compound & system & method & remark & result \\
\hline
CH$_3$C(O)CC(CH$_3$)O* → CH$_3$CCC(CH$_3$)O* + O* step on ruthenium/silicon-terminated CsCl-type RuSi(110) & - & r2SCAN+rVV10//rev-vdW-DF2 & the same calculation in rev-vdW-DF2 missed its lab check & intrinsic activation energy of the surface step, from the adsorbed reactant 0.92 eV \\
dissociation of adsorbed BCl into adsorbed B and Cl on Rh(211) & - & rev-vdW-DF2 & this method missed its lab check & intrinsic activation energy of the surface step, from the adsorbed reactant 0.26 eV \\
AlClF$_2$* → AlF$_2$* + Cl* step on the Al-terminated γ-TiAl(110) slab & - & r2SCAN+rVV10//rev-vdW-DF2 & the same calculation in rev-vdW-DF2 missed its lab check; the slab's lower magnetic state isn't used & intrinsic activation energy of the surface step, from the adsorbed reactant 0.58 eV; transition-state energy referenced to the vapor-phase reactant -1.90 eV \\
H-transfer step from adsorbed CH$_3$C(O)O to the Ru(10$\bar{1}$5) surface, CH$_3$C(O)O* → CH$_2$C(O)O* + H* & - & rev-vdW-DF2 & this method missed its lab check & intrinsic activation energy of the surface step, from the adsorbed reactant 0.95 eV \\
reaction Mo(CH2CHCH2)Cp(CO)2* → Mo(CH2CHCH)Cp(CO)2* + H* on Mo(110) precovered with 1.7 CH2CHCH2 per nm² & 1.75 nm² of surface per periodic cell & rev-vdW-DF2 & this method missed its lab check on clean surfaces' barriers; an adsorbed state may be short-lived & intrinsic activation energy of the surface step, from the adsorbed reactant 0.46 eV \\
SiCl* dissociation to Cl* and Si* on NiSi(111) with mixed Ni/Si termination & - & rev-vdW-DF2 & this method missed its lab check & intrinsic activation energy of the surface step, from the adsorbed reactant 0.65 eV \\
the reaction SiCl3I* → SiCl2I* + Cl* on Si-terminated hexagonal MoSi2(10-11) & - & RPBE//rev-vdW-DF2 & the surface itself rearranges; the reactant is unbound in this method, so this means little & intrinsic activation energy of the surface step, from the adsorbed reactant 1.26 eV \\
the reaction AlClI* → AlCl* + I* on Al/Co-terminated CoAl(110) & - & r2SCAN+rVV10//rev-vdW-DF2 & the same calculation in rev-vdW-DF2 missed its lab check; a bond is so stretched that an adsorbate may be little more than its pieces; the slab's lower magnetic state isn't used & intrinsic activation energy of the surface step, from the adsorbed reactant 0.22 eV \\